| Crystal | System | Method | Remark | Result |
|---|---|---|---|---|
| Si(111), with one OH on each top Si atom | etch step (*Si)3Si(OH) + HF(g) + HF(g) → (*Si)2SiF(OH) + *SiH + HF(g) (HF breaking the Si-Si back bond, with a second HF as the proton's relay), 1.15 nm² cell | rev-vdW-DF2//r²SCAN+rVV10 | r2SCAN+rVV10 missed its lab check on barriers | activation energy E_a with respect to the adsorbed reactant state 1.99 eV; E_TS (relative to separated reactants) 0.37 eV; backward barrier from the surface-bound products 1.35 eV |
| SiO2(101) (α-cristobalite, 4.9 NH2/nm²) | reaction N-H* + ZrCp(NMe2)3 → N-Zr(C5H5)(NMe2)2* + HNMe2 (first ligand exchange), simulation cell of area 1.63 nm² | RPBE//r²SCAN+rVV10 | r2SCAN+rVV10 missed its lab check on barriers; the surface is metastable, as it has a lower form | reaction barrier with respect to the adsorbed initial state 0.96 eV; energy of the transition state with respect to the infinitely separated reactants 1.53 eV; backward activation energy from the adsorbed product complex 0.39 eV; overall activation energy (maximum energy increase from any state to any later state, including desorption) 1.53 eV |
| Ge(111) with a single hydrogen atom chemisorbed on each first-layer germanium atom | etch step (*Ge)SiH2F + HF(g) + H2O(g) → *GeH + H2O(g) + SiH2F2(g) (HF breaking the last Si-Ge back bond, with H2O as the proton's relay), in-plane cell area of 1.25 nm² | HSE06-D3(BJ)//r²SCAN+rVV10 with a ωB97M-V cluster correction | r2SCAN+rVV10 missed its lab check on barriers | activation energy E_a with respect to the adsorbed reactant state 0.82 eV; E_TS (relative to separated reactants) 0.11 eV; backward barrier from the surface-bound products 1.71 eV |
| β-Si3N4(0001) with 6.0 NH2 and 6.0 NH per nm² | reaction N-H* + InCp → N-In* + CpH (first ligand exchange), 1.50 nm² cell | RPBE//r²SCAN+rVV10 | r2SCAN+rVV10 missed its lab check on barriers | reaction barrier with respect to the adsorbed initial state 1.48 eV; energy of the transition state with respect to the infinitely separated reactants 1.72 eV; backward activation energy from the adsorbed product complex 0.45 eV; overall activation energy (maximum energy increase from any state to any later state, including desorption) 1.72 eV |